Formula  Case  Functional  Remark  Result
clean vicinal Si(001)-2×1 with rebonded SB steps  reaction SiH3CH3(g) → SiH2CH3* + H* (dissociative adsorption) at the two atoms of the upper terrace's last dimer (bare Si and bare Si), in-plane supercell area 4.73 nm²  transition-state theory on r2SCAN+rVV10  this method missed its lab check on barriers; a structure isn't fully relaxed; the steps were kept buckled, though a level form with spins is lower in some methods  log10 of the rate constant of crossing the barrier in s⁻¹ (from the adsorbed state, 400 °C) 10.6; log10 of the rate constant of crossing the barrier in s⁻¹ (from the adsorbed state, 600 °C) 10.9; log10 of the rate constant of crossing the barrier in s⁻¹ (from the adsorbed state, 800 °C) 11.2; log10 of the rate constant of crossing the barrier in s⁻¹ (from the adsorbed state, 1000 °C) 11.3
α-cristobalite SiO2(101) with 4.9 single silanols per nm²  reaction O-Hf(C5H5)(NMe2)2* → O-HfH(C5H5)(NMe2)* + MeN=CH2 (β-hydride elimination; following O-H* + HfCp(NMe2)3 → O-Hf(C5H5)(NMe2)2* + HNMe2; the grafted Hf is bonded to one O of the surface), 1.63 nm² cell  transition-state theory on RPBE//r2SCAN+rVV10  not checked against measurements; a lower path may exist; the products lie above the transition state  log10 of the rate constant of crossing the barrier in s⁻¹ (100 °C) -13.0; log10 of the rate constant of crossing the barrier in s⁻¹ (200 °C) -7.5; log10 of the rate constant of crossing the barrier in s⁻¹ (300 °C) -3.9; log10 of the rate constant of crossing the barrier in s⁻¹ (400 °C) -1.4
otherwise clean Si(001)-(2×1) with a Ge top layer  reaction C(CH3)3* → H* + CH2C(CH3)2(g) (β-hydride elimination; the group's β H atom goes to a surface Ge atom that is two bonds from its site) at the two atoms of one dimer (Ge-C(CH3)3 and Ge-H), in-plane supercell area 2.36 nm²  transition-state theory on rev-vdW-DF2//r2SCAN+rVV10  not checked against measurements; a spin crossing wasn't calculated; a state with two lone dangling bonds may have a lower, spin-polarized form  log10 of the rate constant of crossing the barrier in s⁻¹ (400 °C) 0.9; log10 of the rate constant of crossing the barrier in s⁻¹ (600 °C) 3.8; log10 of the rate constant of crossing the barrier in s⁻¹ (800 °C) 5.6; log10 of the rate constant of crossing the barrier in s⁻¹ (1000 °C) 6.9